{"formula": "FePt2Ni", "sg": "P4/mmm", "xc": "DFT (r2SCAN)", "remark": "not the ground state", "formation energy per atom [eV per atom]": -0.31}
{"formula": "Mn6SnP4", "sg": "P-6m2", "xc": "DFT-PBE", "formation energy per atom [eV per atom]": -0.41}
{"formula": "PtCoNi6", "sg": "P4/mmm", "xc": "DFT (LDA)", "remark": "doubtful: it includes the strain energy of another functional's geometry", "formation energy per atom [eV per atom]": -0.01}
{"formula": "TaMo2ReS8", "sg": "P3m1", "xc": "PBE+D3(BJ)", "formation energy per atom [eV per atom]": -0.90}